First-principles data

We ran hybrid DFT (HSE06) on BaZnGa (No. 44) (at the lattice parameters of SrZnGa) and found that its density of states within about 0.2 eV of the Fermi level is 0.369 states/eV per atom.
We ran DFT (r2SCAN) on MoPt2 (I4/mmm) (remark: doubtful: the average over energy may be far from the value at the Fermi level itself, and can even change the other way) and found that its density of states within about 0.2 eV of the Fermi level is 0.703 states/eV per atom.
We ran hybrid DFT (HSE06) on Pt2Te (P63/mmc) (+4.5% uniaxial strain along [1-100]) and found that its density of states within about 0.2 eV of the Fermi level is 0.429 states/eV per atom, its energy relative to the unstrained cell is 13.37 meV/atom and its uniaxial stress, positive in tension is 4.969 GPa.
We ran DFT (PBEsol) on FeCo2Pb (Fm-3m) and found that its density of states within about 0.2 eV of the Fermi level is 1.329 states/eV per atom, its mean Fermi velocity is 1.807 10⁵ m/s, its spin polarisation near the Fermi level is -72.24 %, its shear modulus (Hill average) is 34.04 GPa, its Young's modulus (Hill average) is 95.41 GPa and its elastic constant C11 is 183.7 GPa.
When MnPtCu2 (No. 139) (uniaxial strain ∥ [110]: +4.5%) is calculated with hybrid DFT (HSE06), the density of states within about 0.2 eV of the Fermi level is 0.269 states/eV per atom, the spin polarisation near the Fermi level is -23.69 %, the largest spin moment on one atom is 4.399 μB, the energy relative to the unstrained cell is 11.75 meV/atom and the uniaxial stress, positive in tension is 5.384 GPa.
When D022 tantalum trialuminide (-1.5% equibiaxial strain in (100), other strain components zero) is calculated with DFT (PBEsol), the density of states within about 0.2 eV of the Fermi level is 0.161 states/eV per atom, the mean Fermi velocity is 3.305 10⁵ m/s, the energy relative to the unstrained cell is 7.678 meV/atom and the mean in-plane stress, positive in tension is -5.407 GPa.
We ran r²SCAN+rVV10 on CaLaCu2As2 (No. 164) (at the lattice parameters of CaLaPd2As2) and found that its density of states within about 0.2 eV of the Fermi level is 0.311 states/eV per atom.
We ran WC on CaCuO2 (P4/mmm) (+1.5% uniaxial strain along [110], other dimensions held) and found that its density of states within about 0.2 eV of the Fermi level is 0.181 states/eV per atom and its mean Fermi velocity is 6.567 10⁵ m/s.
We ran DFT (PBEsol) on NiAg4Cu2 (No. 139) and found that its density of states within about 0.2 eV of the Fermi level is 0.379 states/eV per atom, its shear modulus (Hill average) is 40.31 GPa, its Young's modulus (Hill average) is 109.2 GPa, its elastic constant C11 is 181.6 GPa, its elastic constant C12 is 87.31 GPa and its elastic constant C13 is 113.8 GPa.
We ran DFT-LDA on Zr3Au (No. 123) and found that its density of states within about 0.2 eV of the Fermi level is 0.707 states/eV per atom and its mean Fermi velocity is 3.220 10⁵ m/s.
We ran hybrid DFT (HSE06) on Ni2AuSn2 (No. 156) and found that its density of states within about 0.2 eV of the Fermi level is 0.296 states/eV per atom.
We ran SCAN+rVV10 on LaNiCuSi (No. 187) and found that its density of states within about 0.2 eV of the Fermi level is 0.706 states/eV per atom.
When InCu3O2 (No. 166) (at 15 GPa) is calculated with hybrid DFT (HSE06), the density of states within about 0.2 eV of the Fermi level is 0.095 states/eV per atom.
We ran BEEF-vdW on PdAuCuSn2 (No. 156) and found that its density of states within about 0.2 eV of the Fermi level is 0.359 states/eV per atom.
When Mg2CoSn (P63/mmc) (-1% uniaxial strain along [11-20]) is calculated with v2-sregTM, the density of states within about 0.2 eV of the Fermi level is 0.558 states/eV per atom.
When Ca2RuZn3 (No. 166) is calculated with vdW-DF-C09, the density of states within about 0.2 eV of the Fermi level is 0.487 states/eV per atom.